Calculated properties

We ran r²SCAN on MnP-type palladium monosilicide(001) (No. 62) (film 9.1 angstroms in thickness) (remark: doubtful: it includes the strain energy of another functional's geometry) and found that its surface energy is 1.69 J/m2.

We ran GGA-PBEsol on the (010) surface of FeB4 (Pnnm) (10.5 Å film) (remark: doubtful) and found that its surface energy is 3.83 J/m2.

When InGaAl2N4(010) (No. 8) (film 8.1 angstroms in thickness) is calculated with PBE+D3(BJ) (remark: doubtful: it includes the strain energy of another functional's geometry), the surface energy is 1.97 J/m2.

We ran GGA-PBE on GaInO3(0001) (No. 148) (film 9.4 angstroms in thickness) (remark: doubtful: it includes the strain energy of another functional's geometry) and found that its surface energy is 1.08 J/m2.

We ran GGA-PBE on Ni3Ga2Sb2(110) (No. 12) (film 7.3 angstroms in thickness) and found that its surface energy is 0.98 J/m2.

When Mn2CoPd(110) (No. 123) (film 8.3 angstroms in thickness) is calculated with PET-OMat-S (machine-learned potential), the surface energy is 1.81 J/m2.

We ran PET-MAD-S 1.6 (machine-learned potential) on W2Mo(110) (No. 67) (film 5.1 angstroms in thickness) and found that its surface energy is 3.50 J/m2.

When o-zirconium ruthenium phosphide(010) (film 5.8 angstroms in thickness) is calculated with PET-OMat-S (machine-learned potential), the surface energy is 2.18 J/m2.

We ran r²SCAN on zinc-blende copper(I) iodide(110) (film 6.3 angstroms in thickness) and found that its surface energy is 0.10 J/m2.

We ran PET-OMat-S (machine-learned potential) on the (11-20) surface of CSi3 (P3m1) (3.4 Å film) and found that its surface energy is 0.61 J/m2.

We ran SevenNet-l3i5 (machine-learned potential) on tetragonal rutile vanadium dioxide(100) (film 9.1 angstroms in thickness) and found that its surface energy is 0.92 J/m2.

We ran r2SCAN+D4 on beta-silicon nitride(0001) (film 7.3 angstroms in thickness) and found that its surface energy is 3.23 J/m2. In the lab, Si3N4 (phase not stated) shows a mean surface energy of 1.8 J/m² (clean powder).

We ran PW91 on B1 indium nitride(001) (film 9.4 angstroms in thickness) (remark: doubtful: it includes the strain energy of another functional's geometry) and found that its surface energy is 0.74 J/m2.

When Li2Sr2CTe(100) (No. 31) (film 6.2 angstroms in thickness) is calculated with LDA (remark: doubtful: it includes the strain energy of another functional's geometry), the surface energy is 0.39 J/m2.

We ran MACE-MPA-0 (machine-learned potential) on gamma-TiCu(110) (film 4.4 angstroms in thickness) and found that its surface energy is 1.56 J/m2.

When 4H-zinc sulfide(11-20) (film 9.5 angstroms in thickness) is calculated with GGA-PBEsol, the surface energy is 0.51 J/m2.